First-principles data

Compound & Space group & Functional & E$_{form}$ [eV atom⁻¹] \\
\hline
Pb$_{6}$C$_{5}$Ge & Pmm2 & r2SCAN & 1.24 \\